DFT results

r²SCAN+rVV10 gives C on Zn's site in MgZnSe2 in P-4m2 (an ordered alloy) a distance from the C atom to its nearest neighbour, Se (charge +1) of 2.00 Å, a displacement of the C atom from the lattice site (charge +1) of 0.35 Å, a distance from the C atom to its nearest neighbour, Se (charge -1) of 1.99 Å, a displacement of the C atom from the lattice site (charge -1) of 1.68 Å, a distance from the C atom to its nearest neighbour, Se (charge -2) of 1.88 Å and a displacement of the C atom from the lattice site (charge -2) of 1.98 Å.